At the HSE level, Hf2Ta2CN3(11-20) (space group P-3m1, No. 164) (4.6 Å film) shows a theoretical band gap of 0.00 eV.
At the HSE level, LaYBC2(1 0 0) (space group I4mm, No. 107) (9.4 Å film) shows a theoretical band gap of 0.00 eV.